Crystal	Case	Theory	Remark	Core-level N 1s binding energy (from the vacuum level of the adsorbate-free surface, calibrated to one measured line) [eV]
hydroxyl-covered monoclinic HfO₂(1̄11) with OH densities of 2.3 nm⁻² (terminal) and 2.3 nm⁻² (bridging)	N atom (in C4H12NSi; bonded to 2 C and Si, and to Hf of the surface) of the adsorbed product of the step O-H* + SiH2(NEt2)2 → O-SiH2(NEt2)* + HNEt2, coverage = 0.76/nm2	r2SCAN ΔSCF on r2SCAN+rVV10 geometries	its lab check passed, but had no case like this; the product may have lower forms	403.75